First-principles data

Calculations on an ordered monolayer of the carboxylic acid C5H10O2 (R-COOH → RCOO* + ½ H2, R = butyl) on clean Ir(111) (packing density 5.24 molecules/nm², 1 per supercell) with optB88-vdW on rev-vdW-DF2 geometries (remark: not checked against measurements; noisy by about 0.05 eV) yield a bare-surface work function Φ<sub>0</sub> of 5.77 eV.

Calculations on an ordered monolayer of the carboxylic acid C19H38O2 (R-COOH → RCOO* + ½ H2, R = octadecyl) on bare Pd(111) (3.81 molecules per nm², 1 per cell) with optB88-vdW on rev-vdW-DF2 geometries (remark: not checked against measurements; r2SCAN+rVV10's magnetism here may be an artefact; noisy by about 0.05 eV) yield a bare-surface work function Φ<sub>0</sub> of 5.58 eV.

Calculations on an ordered monolayer of the thiol C7H8S (R-SH → RS* + ½ H2, R = benzyl) on clean Ta(110) (packing density 4.35 molecules/nm², 2 per supercell) with BEEF-vdW on rev-vdW-DF2 geometries (remark: not checked against measurements) yield a bare-surface work function Φ<sub>0</sub> of 5.01 eV.

Calculations on an ordered monolayer of the phosphonic acid C10H6F17O3P (R-PO(OH)2 → RPO3H* + ½ H2, R = 1H,1H,2H,2H-perfluorodecyl) on clean Ti(0001) (packing density 2.69 molecules/nm², 1 per supercell) with BEEF-vdW on rev-vdW-DF2 geometries (remark: not checked against measurements; r2SCAN+rVV10's magnetism here may be an artefact) yield a bare-surface work function Φ<sub>0</sub> of 4.53 eV.

Calculations on an ordered monolayer of the phosphonic acid C8H19O3P (R-PO(OH)2 → RPO3* + H2, R = octyl) on clean NiAl(110) surface (packing density 3.46 molecules/nm², 2 per supercell) with optB88-vdW on rev-vdW-DF2 geometries (remark: not checked against measurements; noisy by about 0.05 eV) yield a bare-surface work function Φ<sub>0</sub> of 4.89 eV.

Calculations on an ordered monolayer of C6H6O (R-OH → RO* + ½ H2, R = phenyl) on clean Au(111) (packing density 4.58 molecules/nm², 2 per supercell) with optB88-vdW on rev-vdW-DF2 geometries (remark: not checked against measurements; noisy by about 0.05 eV; without the herringbone reconstruction) yield a bare-surface work function Φ<sub>0</sub> of 5.48 eV.

With optB88-vdW on rev-vdW-DF2 geometries, we obtain for an ordered monolayer of the sulfonic acid C10H5F17O3S (R-SO3H → RSO3* + ½ H2, R = 1H,1H,2H,2H-perfluorodecyl) on clean Ru(0001) (packing density 2.27 molecules/nm², 1 per supercell) (remark: not checked against measurements; noisy by about 0.05 eV) a bare-surface work function Φ<sub>0</sub> of 5.32 eV.

Calculations on an ordered monolayer of the phosphonic acid C18H39O3P (R-PO(OH)2 → RPO3H* + ½ H2, R = octadecyl) on bare Ni(111) (4.81 molecules per nm², 1 per cell) with optB88-vdW on rev-vdW-DF2 geometries (remark: not checked against measurements; noisy by about 0.05 eV) yield a bare-surface work function Φ<sub>0</sub> of 5.39 eV.